First-principles data

## antifluorite K2Se (Fm-3m), (111) surface plane, film 17.2 angstroms in thickness
DFT (r2SCAN) results
ionization energy: 3.48 eV

## InGa2Sb3 (indium gallium antimonide) (Cm), (010) surface plane, film 13.5 angstroms in thickness
DFT (PBEsol) results
ionization energy: 4.42 eV